Simulation summary

crystal, space group, case, theory, remark, 3D percolation barrier for interstitial H migration [eV]
BaSi2B2O8, "Pnma, orthorhombic", -, "r2SCAN (on a learned potential's structures, which DFT didn't relax again where its forces were small, with any size correction from that potential's own relaxations)", -, 1.083
CaSr3O4, "Pm-3m, cubic", -, "r2SCAN (on a learned potential's structures, which DFT didn't relax again where its forces were small, with any size correction from that potential's own relaxations)", -, 0.478
Zn2FeP2O8, "P21/c, monoclinic", "ion: H, by: interstitial, directions: 3", "r2SCAN+U (on a learned potential's structures, which DFT didn't relax again where its forces were small, with any size correction from that potential's own relaxations)", -, 0.945
Sc2Ba2O5, "Ima2, orthorhombic", "ion: H, by: interstitial, directions: 3", "r2SCAN (on a learned potential's structures, which DFT didn't relax again where its forces were small, with any size correction from that potential's own relaxations)", here with no correction for the supercell's size, 1.178
K3Ta(O2)4, I-42m, -, "r2SCAN (on a learned potential's structures, which DFT didn't relax again where its forces were small, with any size correction from that potential's own relaxations)", -, 1.45
α-gallium oxide, -, -, "r2SCAN (on a learned potential's structures, which DFT didn't relax again where its forces were small, with any size correction from that potential's own relaxations)", -, 0.835
wurtzite zinc oxide, -, "ion: H, by: interstitial, directions: 3", "r2SCAN (on a learned potential's structures, which DFT didn't relax again where its forces were small, with any size correction from that potential's own relaxations)", -, 0.742